Relaxed structures from a DFT study of an ordered monolayer of the phosphonic acid C18H39O3P (R-PO(OH)2 → RPO3* + H2, R = octadecyl) on bare Pt(111)

They can include metastable forms, forms that only their symmetry keeps from distorting, and reference structures, such as a clean host or a free molecule. Many lattices were held, and may come from another functional. Learned potentials proposed many of the starting structures, and made any amorphous part.

A slab (18 C, 37 H, 3 O, 1 P and 12 Pt atoms), relaxed in rev-vdW-DF2 with the first 6 atoms held:
71
Lattice="-4.1634 2.4037 0 0 -4.8075 0 0 0 54" pbc="T T F"
Pt 0 -3.205 1
Pt -1.388 -0.801 1
Pt -2.776 1.603 1
Pt -2.776 -1.603 3.266
Pt 0 -1.603 3.266
Pt -1.388 0.801 3.266
Pt -4.16 2.402 5.523
Pt -1.388 -2.406 5.571
Pt -2.773 0 5.571
Pt -0.004 -3.196 7.831
Pt -1.405 -0.817 7.838
Pt -2.765 1.587 7.854
O -0.004 -3.321 9.881
O -1.292 -0.748 9.896
O -2.879 1.659 9.928
P -0.009 0.003 10.356
C -0.094 -4.727 12.151
H -3.044 -0.541 12.234
H -1.089 0.516 12.35
H -0.107 -0.953 12.539
H -2.198 -1.999 12.753
C -3.169 -1.474 12.811
H -0.355 -3.06 14.281
C -3.528 -1.153 14.264
H -2.372 0.667 14.396
H -3.657 -2.094 14.833
H -1.533 -0.762 15.009
C -2.521 -0.261 14.981
C -2.952 0.106 16.401
H -3.94 0.605 16.362
H -1.797 -2.881 16.524
H -3.106 -0.818 16.991
C -1.964 1.014 17.128
H -0.98 0.51 17.19
C -2.421 -3.395 18.53
H -3.407 1.914 18.465
H -1.267 -1.572 18.641
H -2.588 0.503 19.138
H -0.457 -2.98 19.33
C -1.44 -2.477 19.254
C -1.908 -2.063 20.648
H -2.891 -1.557 20.569
H -0.753 -0.24 20.764
H -2.086 -2.968 21.261
C -0.931 -1.146 21.375
H -4.111 0.753 21.456
H -2.39 -0.234 22.686
C -1.406 -0.736 22.768
H -0.251 -3.72 22.895
H -1.583 -1.643 23.377
C -0.435 0.181 23.504
H -3.617 2.08 23.594
H -1.905 1.096 24.8
C -0.924 -4.217 24.891
H -3.936 0.011 25.039
H -1.11 -0.317 25.497
C -4.12 -0.9 25.639
H -3.139 -1.405 25.729
H -1.433 -2.401 26.936
C -0.454 -2.91 27.029
H -3.462 1.314 27.212
H -0.647 -3.825 27.62
C -3.654 0.393 27.797
H -2.674 -0.115 27.887
H -0.965 -1.108 29.091
C -4.16 0.77 29.189
H -2.96 -2.234 29.433
H -0.211 -2.555 29.759
C -3.182 1.639 29.974
H -2.227 1.113 30.131
H -3.581 1.911 30.964

A slab (18 C, 37 H, 3 O, 1 P and 12 Pt atoms), relaxed in rev-vdW-DF2 with the first 6 atoms held:
71
Lattice="-4.1634 2.4037 0 0 -4.8075 0 0 0 54" pbc="T T F"
Pt 0 -3.205 1
Pt -1.388 -0.801 1
Pt -2.776 1.603 1
Pt -2.776 -1.603 3.266
Pt 0 -1.603 3.266
Pt -1.388 0.801 3.266
Pt -2.771 0.002 5.524
Pt -4.157 -2.405 5.572
Pt -1.384 -2.405 5.572
Pt -0.007 -3.208 7.839
Pt -1.367 -0.805 7.831
Pt -2.77 -3.186 7.857
O -1.478 -0.753 9.88
O -4.057 -0.748 9.898
O -2.764 1.48 9.931
P -2.764 -0.015 10.359
C -2.734 -0.129 12.153
H -0.581 0.009 12.221
H -2.866 -1.207 12.354
H -3.627 0.389 12.546
H -1.404 -3.329 12.748
C -1.444 0.375 12.806
H -1.402 -1.206 14.273
C -1.341 -0.1 14.258
H -3.349 -2.416 14.414
H -2.223 0.254 14.828
C -0.071 -4.48 14.986
H -0.009 -3.375 15.013
H -0.063 -1.336 16.364
C -4.16 2.173 16.408
H -2.007 -2.557 16.593
H -0.886 0.099 16.979
C -2.897 -2.245 17.172
H -2.837 -1.141 17.245
H -2.901 0.85 18.493
C -2.831 -2.854 18.572
H -0.678 -2.791 18.754
H -3.719 -2.539 19.154
C -1.566 -2.489 19.344
H -1.501 -1.387 19.44
H -1.563 0.581 20.631
C -1.494 -3.126 20.731
H -3.504 -0.667 20.91
H -2.38 -2.823 21.322
C -0.226 -2.77 21.502
H -0.159 -1.669 21.605
H -0.224 -4.515 22.782
C -0.156 -3.414 22.886
H -2.165 -0.955 23.071
H -1.042 -3.114 23.478
C -3.053 -0.657 23.662
H -2.987 0.443 23.769
H -3.056 -2.407 24.935
C -2.987 -1.307 25.043
H -0.834 -1.257 25.249
H -3.878 -1.009 25.631
C -1.727 -0.96 25.831
H -1.659 0.14 25.945
H -1.742 -2.716 27.094
C -1.681 -1.617 27.21
H -3.695 0.842 27.462
H -2.584 -1.328 27.782
C -0.439 -1.266 28.024
H -0.376 -0.166 28.138
H -0.456 -3.02 29.281
C -0.42 -1.921 29.405
H -2.43 0.591 29.728
H -1.343 -1.649 29.947
C -3.366 0.862 30.242
H -3.337 -2.859 30.428
H -3.372 0.355 31.22

A slab (18 C, 37 H, 3 O, 1 P and 12 Pt atoms), relaxed in rev-vdW-DF2 with the first 6 atoms held:
71
Lattice="-4.1634 2.4037 0 0 -4.8075 0 0 0 54" pbc="T T F"
Pt 0 -3.205 1
Pt -1.388 -0.801 1
Pt -2.776 1.603 1
Pt -2.776 -1.603 3.266
Pt 0 -1.603 3.266
Pt -1.388 0.801 3.266
Pt -4.16 -2.399 5.555
Pt -1.389 -2.414 5.554
Pt -2.765 -0.012 5.555
Pt -1.398 -0.813 7.838
Pt -2.763 1.591 7.828
Pt -4.162 -0.833 7.854
O -1.285 -0.873 9.897
O -4.157 -0.699 9.933
O -2.868 1.534 9.876
P -4.155 0.797 10.355
C -4.122 0.92 12.15
H -1.97 0.78 12.202
H -0.092 -0.404 12.341
H -0.849 -1.999 12.551
H -2.79 -0.678 12.762
C -2.828 0.426 12.801
H -2.774 -2.778 14.242
C -2.709 0.924 14.243
H -0.553 -3.966 14.354
H -3.581 0.575 14.831
H -1.359 -0.595 14.995
C -1.424 0.51 14.952
H -1.387 -2.615 16.306
C -1.314 -3.719 16.363
H -3.32 -1.385 16.492
H -2.186 0.763 16.962
C -0.031 -4.097 17.097
H -4.129 2.012 17.179
H -4.162 0.031 18.402
C -4.095 -1.071 18.489
H -1.938 -1.135 18.642
H -0.809 -3.78 19.09
C -2.819 -1.436 19.242
H -2.752 -2.537 19.338
H -2.806 0.303 20.527
C -2.734 -0.797 20.627
H -0.579 -0.854 20.788
H -3.615 -1.1 21.225
C -1.46 -1.149 21.39
H -1.393 -2.249 21.501
H -1.452 0.605 22.657
C -1.379 -0.495 22.768
H -3.385 1.868 22.943
H -2.26 -0.793 23.368
C -0.106 -0.839 23.538
H -0.031 -1.939 23.647
H -0.114 -3.894 24.806
C -0.043 -0.186 24.918
H -2.052 -2.636 25.128
H -0.933 -0.484 25.505
C -2.946 -2.933 25.71
H -2.877 0.775 25.826
H -2.963 -1.174 26.971
C -2.904 -2.274 27.088
H -0.754 -2.335 27.342
H -3.807 -2.563 27.659
C -1.662 -2.627 27.904
H -1.603 -3.727 28.019
H -1.676 -0.871 29.159
C -1.642 -1.969 29.284
H -3.652 0.321 29.605
H -2.565 -2.239 29.828
C -0.425 -2.347 30.122
H -0.399 -3.432 30.315
H -0.428 -1.834 31.097

A slab (36 C, 74 H, 6 O, 2 P and 28 Pt atoms), relaxed in rev-vdW-DF2 with the first 14 atoms held:
146
Lattice="-9.7146 -2.4037 0 0 -4.8075 0 0 0 54" pbc="T T F"
Pt -6.939 -5.609 1
Pt -4.163 -5.609 1
Pt -8.327 -3.205 1
Pt -5.551 -3.205 1
Pt -2.776 -3.205 1
Pt 0 -3.205 1
Pt -1.388 -0.801 1
Pt -8.327 -6.41 3.266
Pt -6.939 -4.006 3.266
Pt -4.163 -4.006 3.266
Pt -1.388 -4.006 3.266
Pt -5.551 -1.603 3.266
Pt -2.776 -1.603 3.266
Pt 0 -1.603 3.266
Pt -8.313 -4.801 5.531
Pt -2.783 -4.798 5.549
Pt -9.712 -2.428 5.546
Pt -1.402 -2.4 5.515
Pt -5.546 -4.808 5.582
Pt -6.947 -2.388 5.576
Pt -4.193 -2.407 5.571
Pt -2.771 -3.213 7.799
Pt -0.011 -3.187 7.77
Pt -1.367 -0.778 7.831
Pt -6.98 -5.625 7.864
Pt -4.2 -5.586 7.86
Pt -8.375 -3.188 7.875
Pt -5.565 -3.191 7.885
O -2.719 -3.092 9.842
O -4.033 -5.677 9.924
O -7.03 -5.507 9.934
O -1.44 -0.862 9.903
O -8.302 -3.283 9.957
O -5.709 -3.285 9.954
P -2.734 -1.612 10.339
P -7.005 -4.022 10.409
H -1.382 -3.494 11.86
C -2.678 -1.773 12.121
C -7.013 -4.074 12.22
H -5.761 -5.835 12.301
H -3.621 -2.27 12.408
H -0.544 -2.029 12.373
H -7.977 -4.54 12.493
C -1.465 -2.619 12.53
H -4.894 -4.335 12.612
H -7.041 -3.03 12.581
H -2.668 -0.772 12.583
C -5.841 -4.865 12.825
H -0.394 -4.887 13.668
C -1.561 -3.094 13.974
H -2.524 -3.624 14.119
H -9.166 -5.903 14.217
C -5.994 -5.103 14.337
C -0.417 -4.023 14.36
H -4.807 -2.1 14.352
H -6.964 -5.603 14.526
H -1.59 -2.228 14.663
H -3.897 -5.454 14.768
C -4.869 -5.962 14.926
H -6.046 -4.132 14.869
H -9.098 -3.931 15.523
C -0.521 -4.515 15.798
H -1.495 -5.025 15.941
H -8.134 -2.546 16.044
C -9.107 -3.053 16.198
H -3.852 -3.32 16.28
C -5.016 -1.5 16.413
H -0.537 -3.647 16.485
H -5.991 -1.998 16.581
H -2.916 -1.905 16.763
C -3.889 -2.413 16.915
H -5.044 -5.38 17.017
H -8.07 -5.339 17.4
C -9.214 -3.518 17.645
H -0.473 -1.621 17.797
H -7.112 -3.946 17.909
C -8.085 -4.453 18.065
H -2.859 -4.663 18.17
H -9.231 -2.636 18.315
C -4.006 -2.837 18.382
H -4.979 -3.342 18.544
H -1.901 -3.267 18.667
C -2.875 -3.771 18.827
H -4.023 -1.94 19.03
H -7.052 -1.919 19.286
C -8.196 -4.904 19.517
H -9.171 -5.409 19.671
H -6.095 -5.332 19.791
C -7.069 -5.837 19.947
H -1.83 -1.239 20.047
H -8.214 -4.016 20.179
C -2.973 -4.221 20.287
H -3.946 -4.724 20.452
H -0.867 -4.657 20.555
C -1.842 -5.161 20.713
H -2.981 -3.333 20.948
H -6.038 -3.3 21.175
C -7.182 -6.284 21.401
H -8.158 -6.787 21.554
H -5.082 -1.906 21.684
C -6.057 -2.411 21.836
H -0.796 -2.641 21.927
H -7.2 -5.394 22.06
C -1.939 -0.815 22.169
H -2.912 -1.321 22.328
H -9.548 -3.656 22.438
C -0.809 -1.756 22.593
H -1.951 -4.739 22.835
H -5.026 -4.683 23.075
C -6.176 -2.859 23.29
H -7.152 -3.363 23.438
H -4.077 -3.286 23.589
C -5.052 -3.793 23.734
H -9.476 -6.44 23.825
H -6.198 -1.97 23.949
C -0.915 -2.214 24.048
H -1.887 -2.722 24.203
H -8.525 -5.044 24.337
C -9.499 -5.552 24.485
H -0.934 -1.328 24.712
H -4.019 -1.247 24.995
C -5.183 -4.238 25.189
H -6.156 -4.748 25.326
H -3.084 -4.65 25.514
C -4.057 -5.162 25.651
H -8.445 -3.009 25.744
H -5.219 -3.346 25.844
C -9.615 -6.002 25.942
H -0.87 -4.114 26.089
H -7.512 -6.407 26.253
C -8.482 -2.115 26.397
H -9.65 -5.112 26.599
H -2.994 -2.614 26.926
C -4.196 -5.607 27.107
H -5.166 -1.316 27.234
H -2.088 -1.194 27.489
C -3.058 -1.713 27.559
H -7.378 -4.35 27.679
H -4.242 -4.715 27.759
C -8.608 -2.555 27.856
H -9.569 -3.085 27.992
C -7.459 -3.452 28.314
H -6.494 -2.922 28.256
H -8.663 -6.467 28.502
H -3.186 -2.042 28.603
H -7.593 -3.787 29.355

A slab (36 C, 74 H, 6 O, 2 P and 28 Pt atoms), relaxed in rev-vdW-DF2 with the first 14 atoms held:
146
Lattice="-9.7146 -2.4037 0 0 -4.8075 0 0 0 54" pbc="T T F"
Pt -6.939 -5.609 1
Pt -4.163 -5.609 1
Pt -8.327 -3.205 1
Pt -5.551 -3.205 1
Pt -2.776 -3.205 1
Pt 0 -3.205 1
Pt -1.388 -0.801 1
Pt -8.327 -6.41 3.266
Pt -6.939 -4.006 3.266
Pt -4.163 -4.006 3.266
Pt -1.388 -4.006 3.266
Pt -5.551 -1.603 3.266
Pt -2.776 -1.603 3.266
Pt 0 -1.603 3.266
Pt -5.576 -4.806 5.536
Pt -2.769 -4.801 5.53
Pt -6.946 -2.406 5.53
Pt -4.166 -2.427 5.538
Pt -8.343 -4.811 5.591
Pt -9.708 -2.404 5.572
Pt -1.395 -2.385 5.564
Pt -6.939 -5.6 7.831
Pt -4.184 -5.611 7.775
Pt -5.536 -3.222 7.837
Pt -8.365 -3.21 7.868
Pt -2.832 -3.194 7.859
Pt -0.016 -3.2 7.852
Pt -1.441 -0.821 7.852
O -6.873 -5.747 9.887
O -2.763 -3.257 9.942
O -0.169 -3.252 9.893
O -8.183 -3.168 9.94
O -5.591 -3.165 9.915
O -1.487 -0.672 9.923
P -1.458 -3.988 10.376
P -6.885 -2.424 10.366
H -5.486 -5.442 12.041
C -1.337 -3.996 12.169
C -6.846 -2.319 12.163
H -0.172 -2.175 12.152
H -0.558 -4.747 12.381
H -7.777 -6.604 12.451
H -4.705 -2.154 12.488
H -2.285 -4.383 12.58
H -6.891 -3.342 12.578
C -5.613 -1.545 12.657
C -0.948 -2.646 12.783
H -1.82 -1.969 12.768
H -4.415 -4.253 13.96
C -5.735 -5.955 14.129
H -9.261 -5.909 14.174
H -9.017 -3.379 14.247
C -0.42 -2.826 14.207
H -6.668 -5.37 14.265
C -4.554 -5.125 14.631
H -3.622 -0.913 14.555
H -1.176 -3.345 14.827
H -5.851 -2.053 14.76
C -0.001 -1.533 14.901
H -0.883 -0.878 15.037
H -3.406 -2.933 15.885
H -8.155 -4.828 16.096
C -4.734 -4.631 16.067
H -5.668 -4.038 16.13
C -9.046 -4.191 16.251
H -7.97 -2.315 16.349
H -2.634 -4.386 16.533
C -3.565 -3.787 16.573
H -4.881 -5.498 16.741
H -0.015 -2.376 16.891
C -8.632 -2.925 16.995
H -9.526 -7.108 17.188
H -2.408 -1.577 17.814
C -3.765 -3.257 17.994
H -4.687 -2.644 18.029
H -7.018 -3.827 18.114
C -7.923 -3.223 18.315
H -6.888 -6.135 18.486
H -1.663 -3.046 18.46
C -2.584 -2.429 18.502
H -3.942 -4.107 18.683
H -8.575 -3.86 18.941
C -7.532 -1.98 19.109
H -8.439 -6.192 19.332
H -1.428 -5.021 19.717
C -2.767 -1.901 19.924
H -3.691 -1.293 19.976
H -5.888 -2.883 20.182
H -0.658 -1.673 20.348
C -6.808 -2.313 20.412
C -1.582 -1.065 20.41
H -5.818 -5.211 20.648
H -2.925 -2.754 20.615
H -7.438 -2.994 21.015
C -6.443 -5.899 21.251
H -7.362 -5.332 21.498
H -0.42 -3.643 21.608
C -1.739 -0.537 21.835
H -2.669 -4.745 21.905
H -9.34 -2.691 22.227
C -0.555 -4.497 22.301
H -4.79 -2.023 22.288
C -5.707 -1.453 22.538
H -1.877 -1.389 22.53
H -4.695 -4.369 22.811
H -6.334 -2.145 23.133
C -5.328 -5.059 23.4
H -9.08 -4.689 23.512
H -6.24 -4.486 23.658
C -0.702 -3.974 23.73
H -1.624 -3.363 23.803
H -8.3 -6.153 24.125
C -9.224 -5.546 24.2
H -0.85 -4.827 24.422
H -3.7 -1.25 24.41
C -4.597 -5.463 24.678
H -3.528 -3.606 24.985
H -5.244 -1.34 25.263
H -8.001 -3.366 25.434
C -9.374 -5.03 25.631
C -4.171 -4.295 25.564
H -0.574 -2.004 25.702
H -5.061 -3.705 25.853
H -7.261 -4.842 26.065
C -8.175 -4.218 26.12
H -9.54 -5.888 26.313
H -2.54 -5.346 26.511
C -3.427 -4.755 26.817
H -2.359 -2.903 27.172
H -6.956 -2.02 27.34
H -4.069 -5.456 27.385
C -8.346 -3.69 27.545
H -9.269 -3.083 27.588
C -2.981 -3.621 27.738
C -7.158 -2.858 28.028
H -6.244 -3.472 28.082
H -3.866 -3.05 28.077
H -8.51 -4.541 28.232
H -1.302 -4.657 28.61
C -2.204 -4.118 28.957
H -7.337 -2.434 29.029
H -1.183 -2.242 29.404
H -2.813 -4.867 29.494
C -1.796 -3.002 29.915
H -2.684 -2.49 30.323
H -1.214 -3.388 30.767

A slab (36 C, 74 H, 6 O, 2 P and 28 Pt atoms), relaxed in rev-vdW-DF2 with the first 14 atoms held:
146
Lattice="-9.7146 -2.4037 0 0 -4.8075 0 0 0 54" pbc="T T F"
Pt -6.939 -5.609 1
Pt -4.163 -5.609 1
Pt -8.327 -3.205 1
Pt -5.551 -3.205 1
Pt -2.776 -3.205 1
Pt 0 -3.205 1
Pt -1.388 -0.801 1
Pt -8.327 -6.41 3.266
Pt -6.939 -4.006 3.266
Pt -4.163 -4.006 3.266
Pt -1.388 -4.006 3.266
Pt -5.551 -1.603 3.266
Pt -2.776 -1.603 3.266
Pt 0 -1.603 3.266
Pt -8.34 -4.807 5.53
Pt -5.551 -4.833 5.526
Pt -2.776 -4.807 5.534
Pt -6.963 -2.406 5.534
Pt -4.147 -2.404 5.544
Pt -0.012 -4.808 5.598
Pt -1.385 -2.407 5.601
Pt -6.924 -5.633 7.811
Pt -4.212 -5.633 7.849
Pt -8.322 -3.202 7.846
Pt -5.566 -3.226 7.769
Pt -2.817 -3.204 7.853
Pt -0.029 -3.222 7.891
Pt -1.392 -0.822 7.863
O -6.962 -5.558 9.866
O -4.146 -5.573 9.936
O -8.234 -3.331 9.915
O -2.885 -3.337 9.923
O -1.551 -0.74 9.908
O -9.555 -5.55 9.965
P -8.241 -4.822 10.373
P -2.852 -4.828 10.379
H -6.975 -1.858 12.027
H -1.74 -1.907 12.13
C -8.058 -4.797 12.163
C -2.746 -4.803 12.176
H -7.291 -4.021 12.326
H -1.94 -4.075 12.372
H -8.993 -4.425 12.614
H -3.68 -4.372 12.576
C -7.584 -6.126 12.773
C -2.394 -1.344 12.819
H -3.31 -1.95 12.947
H -8.455 -6.768 12.997
H -5.884 -5.247 13.748
H -5.668 -2.951 13.921
C -6.743 -5.888 14.027
H -0.789 -0.504 13.974
H -0.657 -3.049 14.097
C -1.676 -1.144 14.154
C -6.208 -2.351 14.68
H -7.323 -5.308 14.771
C -1.211 -2.431 14.829
H -2.317 -5.378 14.852
H -7.05 -2.98 15.027
H -2.084 -3.036 15.137
H -4.416 -1.454 15.477
H -9.166 -3.944 15.697
H -4.215 -3.944 15.838
C -5.27 -2.053 15.848
H -8.971 -6.455 15.965
C -0.306 -2.162 16.03
H -5.791 -6.216 16.581
C -4.733 -3.289 16.565
C -9.481 -5.819 16.713
H -0.847 -1.544 16.774
H -5.577 -3.887 16.961
H -0.606 -4.02 17.103
H -2.941 -2.335 17.296
H -7.675 -4.886 17.434
C -3.781 -2.929 17.703
C -8.511 -5.487 17.844
H -2.702 -4.807 17.766
H -7.437 -2.56 17.848
H -4.302 -2.258 18.412
C -3.22 -4.124 18.469
C -7.941 -6.701 18.573
H -9.014 -4.827 18.578
H -4.051 -4.714 18.903
H -8.767 -2.488 19.008
H -1.434 -3.11 19.137
H -6.129 -5.724 19.224
C -2.26 -3.701 19.578
C -6.958 -6.306 19.673
H -1.152 -0.752 19.708
H -5.875 -3.373 19.768
H -2.785 -3.009 20.265
H -7.457 -5.611 20.377
C -1.673 -4.855 20.386
C -6.378 -2.671 20.46
H -7.2 -3.246 20.928
H -2.492 -0.63 20.853
H -9.606 -6.202 20.997
H -4.57 -1.653 21.053
C -0.71 -4.374 21.47
C -5.394 -2.217 21.534
H -4.3 -4.079 21.717
H -9.302 -3.814 21.672
H -1.235 -3.657 22.128
H -5.895 -1.491 22.205
C -0.11 -0.682 22.323
C -4.806 -3.347 22.375
H -0.924 -1.25 22.816
H -5.625 -3.903 22.871
H -3.006 -2.289 22.924
H -8.047 -1.992 22.887
C -3.824 -2.84 23.428
C -8.861 -2.557 23.383
H -7.721 -4.381 23.649
H -2.708 -4.68 23.684
H -9.391 -6.627 24.017
H -4.332 -2.091 24.069
C -3.227 -3.932 24.313
C -8.254 -3.638 24.275
H -4.044 -4.481 24.822
H -9.065 -4.199 24.78
H -1.445 -2.831 24.84
H -6.487 -2.516 24.818
C -7.301 -3.069 25.325
C -2.26 -3.376 25.357
H -6.151 -4.876 25.654
H -1.106 -0.375 25.675
H -7.84 -2.316 25.931
H -2.783 -2.616 25.969
C -1.655 -4.434 26.278
C -6.696 -4.12 26.254
H -9.624 -5.689 26.817
H -2.469 -4.989 26.783
H -7.507 -4.674 26.766
H -4.942 -2.977 26.784
C -0.72 -3.838 27.33
C -5.756 -3.521 27.3
H -4.608 -5.336 27.685
H -9.264 -3.239 27.705
H -1.272 -3.083 27.919
H -6.306 -2.761 27.884
C -5.161 -4.564 28.245
C -0.116 -0.075 28.268
H -5.952 -5.076 28.817
H -0.903 -0.601 28.832
H -9.144 -6.827 28.998
H -4.465 -4.109 28.967

A slab (18 C, 37 H, 3 O, 1 P and 16 Pt atoms), relaxed in rev-vdW-DF2 with the first 8 atoms held:
75
Lattice="-5.5512 0 0 0 -4.8075 0 0 0 54" pbc="T T F"
Pt -2.776 -3.205 1
Pt 0 -3.205 1
Pt -4.163 -0.801 1
Pt -1.388 -0.801 1
Pt -4.163 -4.006 3.266
Pt -1.388 -4.006 3.266
Pt -2.776 -1.603 3.266
Pt 0 -1.603 3.266
Pt -4.179 -2.415 5.537
Pt -1.39 -2.412 5.541
Pt -0.01 -4.806 5.569
Pt -2.781 -0.041 5.571
Pt -0.025 -3.254 7.839
Pt -2.799 -3.208 7.797
Pt -4.163 -0.806 7.872
Pt -1.447 -0.805 7.895
O -0.018 -3.135 9.897
O -4.273 -0.91 9.94
O -1.326 -0.925 9.984
P -0.015 -1.655 10.395
H -3.825 -3.192 11.86
C -5.47 -1.805 12.186
H -0.761 -2.458 12.475
C -4.121 -2.425 12.6
H -3.34 -1.645 12.56
H -0.085 -0.816 12.645
H -2.4 -4.254 13.594
H -4.914 -3.893 13.973
C -4.168 -3.075 13.984
C -2.811 -3.632 14.415
H -2.098 -2.795 14.552
H -4.529 -2.348 14.738
H -1.028 -0.733 15.316
H -3.549 -0.517 15.542
C -2.868 -4.466 15.695
C -1.499 -0.169 16.146
H -0.831 -4.115 16.343
H -3.32 -3.865 16.508
H -5.238 -2.084 17.038
H -2.207 -1.935 17.18
C -1.561 -1.06 17.387
C -0.189 -1.539 17.862
H -5.098 -0.663 18.079
H -2.06 -0.507 18.209
H -3.915 -3.443 18.766
H -0.886 -3.324 18.871
C -0.256 -2.441 19.094
C -4.435 -2.906 19.585
H -3.806 -2.023 19.811
H -0.774 -1.904 19.914
H -2.606 -4.8 20.495
H -5.13 -4.695 20.589
C -4.504 -3.809 20.816
C -3.132 -4.268 21.312
H -2.509 -3.381 21.541
H -5.029 -3.274 21.633
H -1.304 -1.357 22.221
H -3.825 -1.251 22.313
C -3.201 -0.365 22.542
C -1.829 -0.821 23.037
H -1.205 -4.741 23.262
H -3.727 -4.639 23.358
H -5.55 -2.718 23.957
H -2.517 -2.61 24.044
C -1.895 -1.722 24.271
C -0.523 -2.174 24.769
H -5.45 -1.286 24.985
H -2.422 -1.188 25.087
H -4.212 -4.052 25.723
H -1.202 -3.954 25.792
C -0.585 -3.062 26.012
C -4.756 -3.496 26.505
H -4.138 -2.623 26.773
H -1.115 -2.521 26.818
H -4.824 -4.146 27.391

A slab (18 C, 37 H, 3 O, 1 P and 16 Pt atoms), relaxed in rev-vdW-DF2 with the first 8 atoms held:
75
Lattice="2.7756 4.8075 0 -2.7756 4.8075 0 0 0 54" pbc="T T F"
Pt 0 1.603 1
Pt -1.388 4.006 1
Pt 1.388 4.006 1
Pt 0 6.41 1
Pt 0 3.205 3.266
Pt -1.388 5.609 3.266
Pt 1.388 5.609 3.266
Pt 0 8.012 3.266
Pt 1.375 2.399 5.544
Pt 2.758 4.79 5.541
Pt 1.362 7.205 5.536
Pt -0.014 4.798 5.592
Pt -0.047 1.585 7.772
Pt -1.422 3.994 7.86
Pt 1.32 4.003 7.895
Pt -0.052 6.372 7.875
O -1.514 3.911 9.915
O -0.068 6.5 9.946
O 1.455 3.946 9.99
P -0.031 7.99 10.406
H -0.745 2.156 11.88
C 0.135 7.987 12.197
H -2.38 4.219 12.464
H 0.819 5.99 12.717
C 1.239 7.011 12.651
H -0.841 7.762 12.657
H -1.951 6.16 13.683
H -0.413 3.606 13.838
C -0.904 2.623 13.979
C 0.121 1.614 14.499
H 1.088 7.59 14.745
H 2.383 5.475 14.764
H 1.45 3.05 15.414
H -0.17 5.602 15.411
C 0.918 2.12 15.7
C -0.847 5.911 16.232
H 0.223 2.411 16.512
H -1.381 4.99 16.544
H 1.653 5.084 17.132
H 0.526 7.35 17.085
C -0.017 6.437 17.403
C 0.983 5.418 17.949
H -0.693 6.762 18.218
H 0.438 4.511 18.28
H -0.398 2.046 18.775
H -2.071 4.58 18.856
C 1.824 5.953 19.109
C 0.038 0.123 19.668
H 1.154 6.298 19.92
H 2.259 4.033 20.009
H -1.337 6.368 20.48
H -0.238 4.095 20.576
C -1.892 5.472 20.822
C -0.903 4.451 21.387
H 0.216 1.017 21.632
H -1.459 3.557 21.734
H 0.498 5.893 22.188
H 1.6 3.625 22.304
C -0.058 5 22.536
C 0.93 3.983 23.11
H -0.725 5.359 23.343
H 0.375 3.089 23.457
H 2.324 5.432 23.91
H 0.655 7.973 24.039
C 1.77 4.538 24.261
C -0.017 8.335 24.842
H 1.098 4.897 25.065
H -0.57 7.443 25.197
H -1.401 4.979 25.636
H -0.277 2.704 25.788
C -1.954 4.088 25.991
C -0.97 3.068 26.565
H 0.148 9.256 26.791
H 1.273 6.997 26.966
H -0.366 3.496 27.38

A slab (18 C, 37 H, 3 O, 1 P and 16 Pt atoms), relaxed in rev-vdW-DF2 with the first 8 atoms held:
75
Lattice="-5.5512 0 0 0 -4.8075 0 0 0 54" pbc="T T F"
Pt -2.776 -3.205 1
Pt 0 -3.205 1
Pt -4.163 -0.801 1
Pt -1.388 -0.801 1
Pt -4.163 -4.006 3.266
Pt -1.388 -4.006 3.266
Pt -2.776 -1.603 3.266
Pt 0 -1.603 3.266
Pt -4.164 -2.412 5.542
Pt -1.377 -2.416 5.536
Pt -5.545 -0.001 5.568
Pt -2.774 -0.041 5.57
Pt -5.531 -3.253 7.834
Pt -2.759 -3.214 7.796
Pt -4.114 -0.809 7.902
Pt -1.398 -0.809 7.867
O -5.535 -3.133 9.89
O -1.297 -0.915 9.93
O -4.246 -0.918 10
P -0.005 -1.656 10.397
H -1.454 -3.521 11.854
C -0.15 -1.82 12.186
H -2.305 -2.038 12.278
C -1.411 -2.64 12.521
H -4.787 -2.338 12.527
H -0.162 -0.817 12.647
H -2.639 -0.061 13.526
H -3.596 -3.47 14.015
C -1.46 -3.112 13.974
C -2.662 -4.022 14.24
H -0.529 -3.666 14.21
H -1.48 -2.246 14.664
H -3.864 -1.533 15.194
C -2.731 -4.558 15.669
H -4.858 -0.15 15.658
C -3.919 -0.684 15.903
H -1.791 -0.288 15.903
H -2.777 -3.712 16.382
H -5.128 -3.008 16.852
H -0.578 -1.629 17.309
C -4.004 -1.219 17.332
C -5.189 -2.158 17.56
H -3.063 -1.749 17.579
H -4.063 -0.371 18.041
H -0.852 -4.479 18.511
H -1.852 -3.098 18.967
C -5.277 -2.691 18.99
C -0.912 -3.628 19.218
H -4.337 -3.221 19.24
H -5.337 -1.841 19.697
H -2.128 -1.14 20.175
H -3.126 -4.566 20.632
C -1.001 -4.159 20.649
H -0.061 -4.689 20.899
C -2.186 -0.289 20.88
H -1.06 -3.308 21.354
H -3.407 -2.603 21.851
H -4.396 -1.216 22.316
C -2.268 -0.817 22.312
C -3.455 -1.75 22.556
H -1.329 -1.35 22.557
H -2.32 -4.772 23.016
H -4.684 -4.052 23.55
H -0.104 -2.655 24.014
C -3.525 -2.275 23.99
H -2.588 -2.815 24.225
C -4.718 -3.195 24.25
H -3.562 -1.42 24.692
H -0.461 -0.659 25.235
C -4.787 -3.716 25.686
H -1.386 -4.057 25.794
C -0.446 -4.615 25.936
H -3.857 -4.269 25.916
H -4.809 -2.858 26.384
H -0.451 -0.214 26.96
